Simulation summary

Task: estimate the r²SCAN result for interstitial H in amorphous In-Hf-Zn oxide (In:Hf:Zn = 3:1:2) (mean over O sites bonded to 2 In + 2 Zn) (remark: a learned potential made the glass; not checked against measurements).
Answer: energy relative to the average O site (charge +1) 0.02 eV

Q: What does r²SCAN give for interstitial H in amorphous In-Ga-Sn-Zn oxide (In:Ga:Sn:Zn = 2:1:1:2) (mean over O sites with In1Sn1Zn1 coordination) (remark: a learned potential made the glass; not checked against measurements)?
A: The energy relative to the average O site (charge +1) is -0.22 eV.